According to ωB97M-V//ωB97X-D3(BJ), the gas-phase dissociative electron attachment e⁻ + AsCl2(OEt) → AsCl(OEt) + Cl⁻ (remark: not checked against measurements) has a thermodynamic threshold (T = 0 K) of -0.18 eV. At the PBE0-D3(BJ)//ωB97X-D3(BJ) level, electron-impact ion-pair formation from gas-phase LuBr$_3$ giving LuBr$_2$⁺ and Br⁻ (remark: not checked against measurements) shows a thermodynamic threshold (T = 0 K) of 8.14 eV. According to LAK on r2SCAN geometries, an In atom (neighbours O at 2.09, 2.10, 2.11, 2.13, 2.23 and 2.31 Å; nearest metal Ga at 2.99 Å; 2.71 Å from the defect) at interstitial H (charge 0; as H on metal; nearest metals Ga at 1.9 Å, Ga at 2.5 Å, In at 2.7 Å, Ga at 2.7 Å and In at 2.7 Å) in amorphous InGaO_x (In/Ga = 1/1) (remark: a learned potential made the glass; the isotropic part lacks core polarization; this form is never the stable one in HSE06) has a ¹¹⁵In isotropic hyperfine coupling constant of -64.2 MHz, a ¹¹⁵In hyperfine coupling tensor principal component (smallest in magnitude) of -62.2 MHz, an intermediate-magnitude principal value of the ¹¹⁵In hyperfine tensor of -62.7 MHz and a largest-magnitude principal value of the ¹¹⁵In hyperfine tensor of -67.6 MHz. According to r2SCAN+rVV10//rev-vdW-DF2, the reaction CH3NH2* → CH3NH* + H* on Ru(10-15) (remark: not checked against measurements) has a reaction energy with each species adsorbed separately of -0.58 eV. At the r2SCAN+rVV10 level, the reaction SiH2Cl2(g) → SiHCl2* + H* (dissociative adsorption; SiHCl2 goes to the Si atom and H to the Ge atom) at the two atoms of one dimer (bare Si and bare Ge) on clean Si$_{0.5}$Ge$_{0.5}$(001)-(2×1), coherently strained to the Si lattice constant (−2.0%) (slab model with a 2.36 nm² lateral cell) (remark: one random arrangement of the alloy) shows a transition-state interatomic distance of the Si–Si bond made in the reaction of 2.71 angstrom, a TS distance between the H and Ge atoms that become bonded of 1.76 angstrom, a TS bond length of the Si–H bond that is cleaved of 1.62 angstrom and a lower bound on the size of the imaginary frequency along the reaction coordinate at the TS of 85 cm^-1. At the ωB97X-D3(BJ) level, the reactant complex of the gas-phase protolysis ZrCl4 + HCOOH → Zr(HCOO)Cl3 + HCl (singlet) shows a Zr-Cl internuclear distance for the bond broken in going from reactants to products of 2.41 angstrom, a zirconium-chlorine bond order from Mayer analysis for the bond that the reaction breaks of 0.86, a H-O internuclear distance for the bond broken in going from reactants to products of 0.99 angstrom, a hydrogen-oxygen bond order from Mayer analysis for the bond that the reaction breaks of 0.88, a r(Zr–O) for the bond made in the reaction of 2.29 angstrom and a Mayer bond index of the Zr-O bond that the reaction creates of 0.28. According to TASK on r2SCAN geometries, Mg-doped InAs (F-43m, 5.6×10²⁰ cm⁻³, 3.12% of In sites substituted) (neutral dopant repeated periodically, cell clamped at the dopant-free r2SCAN+rVV10 lattice, SO coupling ignored) (remark: not checked against measurements) has a no. of itinerant holes per dopant atom of 1. At the DFT (r2SCAN) level, boron-doped Si$_3$Ge (P-4m2) containing 2.5×10²⁰ cm⁻³ of substitutional B_Si (0.694% of that sublattice) (ordered alloy, periodic array of neutral dopants, site beside 4 Si, at the undoped r2SCAN lattice, site symmetry -42m, no spin-orbit coupling) (remark: not checked against measurements; another form is close in energy, and other methods may prefer it) shows a penetration of the Fermi level into the valence band of the impurity-free host with as many holes in a uniform negative background of 0.147 eV. According to r2SCAN ΔSCF on r2SCAN+rVV10 geometries, a Cl atom (in C4H9Cl2HfO; bonded to Hf; one of 2 alike) of the adsorbed product of the step O-HfCl3* + tBuOH → O-HfCl2(OtBu)* + HCl (earlier: HfCl4 binds at O-H and loses Cl as HCl) on α-cristobalite SiO2(101) with 4.9 single silanols per nm² (coverage 0.61 per nm²) (remark: its lab check passed, but had no case like this; the product may have lower forms) has a binding energy E$_b$ of the chlorine 2p3/2 level with respect to the vacuum level of the surface without adsorbates (calibrated to one measured line) of 204.37 eV. According to PBE0-D3(BJ)//ωB97X-D3(BJ), the gas-phase dissociative electron attachment e⁻ + TeH(SiMe3) → TeH + SiMe3⁻ (remark: not checked against measurements) has a thermodynamic threshold (T = 0 K) of 2.18 eV. At the r2SCAN+rVV10 level, magnesium substituting for titanium at the 180-degree domain wall on (100) in tetragonal PbTiO$_3$ (under SrTiO$_3$ epitaxial constraint on a and b, charge state -2, defect at (0.5, 0.5, 0.5) in paraelectric-cell coordinates, wall area per defect 65 Å², wall advancing as a flat plane) (remark: not checked against measurements; uncorrected for its images' field, which can attract the wall) shows a barrier to the wall stepping through the defect in the more favourable direction of 0.174 eV, an energy barrier for the DW to step through the point defect, hard direction of motion of 0.174 eV, a highest overall energy barrier for domain-wall motion past the defect in the easier direction of 0.503 eV and an overall DW propagation barrier across the defect site (harder direction) of 0.504 eV. At the transition-state theory on r2SCAN+rVV10 level, tetrakis(dimethylamido)hafnium adsorbed on a full inhibitor layer of bis(dimethylamino)dimethylsilane (bound by SiMe2(NMe2)2 → SiC6H17N2* + ½ H2; 2.0 per nm²), less one molecule per cell, on clean (110) surface of molybdenum (1.54 nm² supercell, gas pressure 10 Pa) (remark: not checked against measurements; the inhibitors move aside, over an unknown barrier; with estimated vibrations) shows a log10 of the equilibrium fractional coverage of the molecular (non-dissociated) precursor state at 250 °C, ignoring its reactions of -4.3. According to r2SCAN-D4//PBE0-D3(BJ), the gas-phase reaction TePhCl → TeCl + Ph (remark: not checked against measurements; spin-orbit coupling is treated only roughly) has a bond-breaking enthalpy at 298 K of 241.3 kJ/mol. According to hybrid DFT (HSE06), interstitial hafnium ($\mathrm{Hf_{i}}$) diffusion in diamond-cubic Ge (path: the lowest for long-range travel, charge +2) has a migration barrier of 1.61 eV. According to PBE0-D3(BJ)/SMD//B3LYP-D4, the aqueous reaction CH3C(O)OOH + GeH2F(GeH3) → CH3COOH + GeH2F(OGeH3) (undissociated molecules at 1 mol/L in pure water, no explicit solvent) (remark: checked against only a few measurements) has a Δ$_r$G(25 °C) of -352.0 kJ/mol. According to PBEsol on HSE06 geometries, a vacancy of O next to a vacancy of O in cubic Y2O3 (Ia-3) (charge +1, spin 1/2, about C2 symmetry, nucleus: O with 4 Y at 2.23 to 2.34 Å, 4.68 Å from the atom with the most spin, mean of 2 alike) has an isotropic hyperfine interaction with the oxygen-17 nucleus of 2.78 MHz, an anisotropic ¹⁷O hyperfine coupling constant b (A∥ = a + 2b) of 0.37 MHz, a ¹⁷O quadrupolar coupling constant C$_Q$ of -0.71 MHz and a net spin within the atom's Voronoi cell of -0.009 electrons. At the DFT (PBEsol) level, W_Rh at the 1/2⟨110⟩ edge dislocation in Rh (Fm$\bar{3}$m, No. 225) (b = 1/2⟨110⟩, ξ ∥ ⟨112⟩, (111) glide plane, defect repeated periodically every 9.3 Å along the line) (remark: the same calculation in r2SCAN missed its lab check in other metals) shows a dislocation binding energy E$_b$ (E$_b$ > 0 means attraction) of 0.31 eV. According to PBE0-D3(BJ), gaseous SiCl2(CO) has a Si-Cl internuclear separation (center-ligand) of 2.100 angstrom, a Si-C internuclear separation (center-ligand) of 2.087 angstrom, an IAO charge on the central Si of 0.53 e and a net atomic charge of the central silicon atom by Bader partitioning of 1.64 e. According to DFT (r2SCAN), $\mathrm{Ca_{Hf}}$ in monoclinic HfO$_2$ (P2$_1$/c, No. 14) (net spin moment: 1 μB for charge -1, 0 μB for charge -2) (remark: one charge is never the lowest (negative U); such energies were too low in their lab check) has a vertical PL energy, conduction band electron captured by the defect at q = -1 of 3.92 eV. According to r2SCAN-D4//ωB97X-D3(BJ), gaseous LaCp (name: (cyclopentadienyl)lanthanum) (remark: not checked against measurements) has an anion vertical electron detachment energy (VEDE) of 0.60 eV. At the rev-vdW-DF2 level, a stack of MoSe2, WSe2 and MoSe2 (bottom to top) in AbA BcB AbA stacking (sites lettered from the bottom, anions in capitals, strained to a common lattice) (remark: not checked against measurements) shows a separation of the closest atomic planes of layers 1 and 2 (numbered bottom to top) of 3.172 angstrom and a separation of the closest atomic planes of layers 2 and 3 (numbered bottom to top) of 3.172 angstrom. At the HSE06+rVV10 on r2SCAN+rVV10 geometries level, one Y atom on unsupported monolayer h-BN with a four-atom pore (one N and its three neighbours missing) (remark: not checked against measurements; leaving the opening costs more; this method shows no barrier at that structure) shows a cross-layer diffusion barrier starting at the landing site of -0.01 eV. At the PBEsol ΔSCF on r2SCAN geometries level, $\mathrm{Cl_{i}}$-$\mathrm{As_{Si}}$ in diamond cubic Si (charge 0, atom: As with 6 Si at 2.37 to 2.94 Å and 1 Cl at 2.70 Å, part of the defect) (remark: such values missed their lab check; one k-point can split like atoms by about 0.3 eV) shows an As 3d core-level binding energy shift relative to substitutional As on the Si site in charge state +1 of -1.27 eV. According to rev-vdW-DF2, the reaction Ti(N(CH3)2)3(Cp)* + H* → Ti(N(CH3)2)3* + CpH* on Si-terminated C54-TiSi2(111) (remark: this method puts whole depositions too far uphill) has a reaction energy with each species adsorbed separately of -0.08 eV. At the BEEF-vdW on rescaled rev-vdW-DF2 geometries level, As_Al in Al(111) (site depth 4.7 Å) (remark: the same calculation in rev-vdW-DF2 missed its lab check on pure metals) shows a ΔE for host + AsH$_3$(g) → host with As in place of one Al + 3/2 H$_2$(g) + Al(s) of -0.12 eV. According to PBEsol ΔSCF on r2SCAN+rVV10 geometries, a C atom (in C4H11NSi; bonded to 3 H and N; C-N 1.51 Å) of reacted SiMe3(NMe2) (split into C4H11NSi (on N and Si), H (on N) and CH3 (on Si)) on bare (0001) β-Si$_3$N$_4$ (surface concentration Γ = 0.67 nm⁻²) (remark: not checked against measurements; the surface is metastable, as it has a lower form; other products may be lower) has a shift in carbon 1s binding energy from its value for C bonded to 3 H and one N in N,N-dimethyltrimethylsilylamine vapour of 0.61 eV. According to harmonic transition-state theory on RPBE//rev-vdW-DF2, the reaction Mo(NH)(PF3)* → Mo(NH)* + PF3* on Mo/N-terminated β-Mo2N(001) (remark: an earlier saddle may be higher; no saddle was found on the path; further bonds break past the saddle) has a decadic logarithm of the forward rate coefficient in s⁻¹ at 200 °C of 7.4, a decadic logarithm of the forward rate coefficient in s⁻¹ at 300 °C of 8.5 and a decadic logarithm of the forward rate coefficient in s⁻¹ at 400 °C of 9.3. At the harmonic transition-state theory on RPBE//rev-vdW-DF2 level, the reaction AlCl* + H* → Al* + HCl* on W(110) shows a lg(k$_f$/s⁻¹) at 200 °C, site-normalised, unit coverages of -12.3, a lg(k$_f$/s⁻¹) at 300 °C, site-normalised, unit coverages of -7.8, a lg(k$_f$/s⁻¹) at 400 °C, site-normalised, unit coverages of -4.7 and a log10 k$_b$ (s⁻¹ per site, unit coverages) at 300 °C of 12.8. At the ωB97M-V/C-PCM//B3LYP-D4 level, H$_2$PO$_4$⁻-mediated hydrolysis of the Si–O linkage in the SiO$_2$ model compound SiF$_3$-OSiH$_3$ under aqueous conditions (microsolvated by 3 extra waters, 1 mol/L etchant, associative route) (remark: this method missed its lab check) shows a Gibbs energy change ΔG for forming the prereaction complex from the separated reactants at 25 °C of 24.8 kJ/mol, a ΔG$_{TS1}$ relative to the sum of the isolated reactants (Si–O bond making, T = 25 °C) of 34.9 kJ/mol, a G(first intermediate, adduct) − G(separated reactants) at 25 °C of 5.5 kJ/mol, a Gibbs free energy of the second intermediate (adduct) relative to the separated reactants at 25 °C of -19.5 kJ/mol, a ΔG(INT3, adduct) vs. separated reactants at 25 °C of 11.8 kJ/mol and a Gibbs free energy change at 25 °C on going from the separated reactants to transition state 4 (breaking of the Si-O bond) of 29.2 kJ/mol. According to r2SCAN with semicore states, an O atom (bonded to 1 In and 3 Zn at 1.97 to 2.15 Å) in amorphous oxide with a metal composition of In:Ga:Zn = 2:1:2 (melt-quench model no. 1, without defects) (remark: such values missed their lab check; a learned potential made the glass; the sign means little, as η is near 1) has a ¹⁷O quadrupolar coupling constant C_Q of -2.19 MHz. According to r2SCAN+rVV10, the reaction B(CH3)3(g) → B(CH3)2* + CH3* (dissociative adsorption; B(CH3)2 goes to the C atom and CH3 to the Si atom) at an atom of a step's edge and the lower terrace's nearest (bare Si and bare C) on 4H-SiC(000$\bar{1}$) with bilayer-height steps and H termination away from the reaction site (slab model with a 2.62 nm² lateral cell) (remark: not checked against measurements) has a reaction energy relative to the separated reactants of -1.91 eV. According to ωB97M-V//ωB97X-D3(BJ), the gas-phase dissociation CoMe(CO)2⁺ → CoMe(CO)⁺ + CO (remark: not checked against measurements; unsure, as CCSD(T) disagrees; a ground state's spin is unsure) has a fragmentation energy at 0 K of 0.96 eV.